DFT results

Formula  Case  Functional  Remark  Result
defect complex of N_O and F near the interface of amorphous SiO2 on amorphous InGaZnO4  distance from interface 1 into the amorphous InGaZnO4: 1.3 Å  HSE06  one site in one model; its depth differs with its charge; this method missed its lab check  isotropic N-14 hyperfine coupling of the atom with the most spin (charge state -1) 34.2 MHz
InAs:Mn (F-43m, N_Mn = 5.6×10²⁰ cm⁻³, 3.12% of In sites)  ordered neutral dopants, undoped-host lattice (r2SCAN+rVV10), site sym. -43m  r2SCAN  not checked against measurements  mean nearest-neighbor distance of Mn 2.515 Å; displacement of Mn from the lattice site 0.00 Å; magnetic moment per dopant 4.09 μB; mean nearest-neighbor distance of the replaced atom in the undoped host 2.634 Å
the aqueous cleavage of the Ta-O bond of TaO(OH)2-OTaO(OH)2 (a cluster model of Ta2O5) by HF2⁻  2 further explicit waters, etchant at 1 mol/L, a path on which the metal first binds the new group  LC-ωPBE-D3(BJ)/SMD//B3LYP-D4  this method missed its lab check; the change with temperature is unreliable; the metal has fewer neighbors than in many solids, so may react far more easily than its film; the metal may hold too few waters; ωB97M-V's barriers on metals are below measured ones; forms with a further bridge, which can be much lower, were left out  log10 of the Eyring rate per bond in s⁻¹ (80 °C, 1 mol/L of etchant) 2.0
rutile titanium(IV) oxide  iron on the titanium site, net spin moment: 3 μB for charge +1, 4 μB for charge 0  HSE06  one charge is never the lowest (negative U); the spin is unsure; a lower electronic state was found; depends on the cell's size; such energies were too low in their lab check  vertical emission energy if radiative (electron capture at charge +1) 1.77 eV
amorphous phase of In-Ga-Zn-O with 2:1:3 cation stoichiometry  Ga atom (bonded to 5 O; 3.66 Å from the defect) at an O vacancy holding one H (charge +1; as H on metal; the missing O was bonded to 3 In and 1 Zn; nearest metals In at 2.0 Å, In at 2.1 Å, Zn at 2.5 Å, In at 2.6 Å and Zn at 3.2 Å)  r2SCAN  such values missed their lab check; a learned potential made the glass  quadrupole coupling C_Q of ⁷¹Ga -10.5 MHz; field-gradient asymmetry η 0.89
transition state 3 of the Sn(OH)3-OSn(OH)3 + HF2⁻ reaction in water (Sn–O scission pathway, cluster model of SnO2)  6 further explicit waters, etchant at 1 mol/L, a path on which the metal first binds the new group; at this point: H transfer  B3LYP-D4/C-PCM  -  Sn-O distance (bond to the leaving group) 2.281 Å; magnitude of the imaginary frequency 655 cm-1
amorphous HfO2 with 6.7 F per nm²  surface Hf atom (bonded to 6 O, and to O of the adsorbate; 3.9 Å below the adsorbate-free surface's top heavy atom) beside intact adsorbed HCOOH, coverage 0.84 per nm²  r2SCAN ΔSCF on r2SCAN+rVV10 geometries  its lab check passed, but had no case like this; one small patch, and a learned potential made the glass; the surface is metastable, as it has a lower form; at best metastable, as a reacted form is lower; a bond of the surface opens; less sure for a transition metal in a compound  core-level Hf 4f7/2 binding-energy shift (relative to the substrate's own line) 0.56 eV; initial-state part of the Hf 4f7/2 shift (relative to the substrate's own line) 0.57 eV; final-state (screening) part of the Hf 4f7/2 shift (relative to the substrate's own line) -0.01 eV
KNbO3 perovskite  R3m film in (111) orientation, strained 0% along both in-plane directions, a ≤ b ≤ c in the pseudocubic basis  LDA  not checked against measurements; functionals give different space groups  lattice constant a 3.961 Å; lattice constant b 3.965 Å; lattice constant c 3.966 Å; volume per formula unit 62.28 Å³; mean bond angle at the anions that join octahedra 173.4 degrees